Computed values

* LiTlCuBr4 (space group P-1): r2SCAN+U+rVV10 absolute local spin moment on Cu including SOC 0.46 μB